Compound; System; Functional; Remark; Piezoelectric constant d33,f of a clamped film (along its normal) [pm/V]
wurtzite AlN with Sc on 41.7% of the cation sites; (0001) film at +2% biaxial strain, one quasi-random Al28Sc20N48 cell, single domain; GGA-PBEsol; "not checked against measurements; functionals disagree widely"; 46.02